α-BiB$_3$O$_6$ | r2SCAN | mean electron effective mass 0.88 m_e
AcAlV2O8 (space group P-3m1) | r2SCAN | mean electron effective mass 5.50 m_e
TlPdPaSe$_3$ (space group Cmcm, orthorhombic) | r²SCAN+rVV10 | mean electron effective mass 11.00 m_e
Dy$_2$CuGe$_4$O$_{12}$ (space group P$\bar{1}$, triclinic) | r2SCAN | mean electron effective mass 8.10 m_e
Na3CePr2S6 (space group C2/m) | r²SCAN+rVV10 | mean electron effective mass 0.64 m_e
Li$_2$CaMoCl$_8$ (space group P$\bar{1}$, triclinic) | r²SCAN+U+rVV10 | mean electron effective mass 6.80 m_e
NaPuWO$_4$(SO$_4$) (space group I$\bar{4}$, tetragonal) | r2SCAN | mean electron effective mass 6.60 m_e
AgAsF$_6$ (space group P$\bar{3}$1c, trigonal) | r2SCAN | mean electron effective mass 0.62 m_e
HgBeS$_2$ (space group Pmn2$_1$, orthorhombic) | r2SCAN | mean electron effective mass 0.27 m_e
BaW(PO$_4$)$_2$ (space group C2/m, monoclinic) | r²SCAN+U | mean electron effective mass 14.00 m_e
AlAsS$_4$ (space group P222, orthorhombic) | r²SCAN+rVV10 | mean electron effective mass 2.00 m_e
C11H13N5O4S (space group P-1) | r²SCAN+rVV10 | mean electron effective mass 13.00 m_e
K$_2$PO$_4$ (space group P2$_1$/c, monoclinic) | r2SCAN | mean electron effective mass 26.00 m_e
LiAc4AuO8 (space group Cmmm) | r2SCAN | mean electron effective mass 1.20 m_e
TeSeO4 (space group Cc) | r2SCAN | mean electron effective mass 0.57 m_e
KNaMn$_2$F$_6$ (space group Cm, monoclinic) | r²SCAN+U | mean electron effective mass 0.54 m_e